r²SCAN gives orthorhombic ZrSc2Pt3Pd3In3 in Imm2, orthorhombic ((100) plane strained biaxially by -1%) (remark: without LO-TO splitting) a highest-frequency Γ mode without LO–TO splitting of 230 cm-1.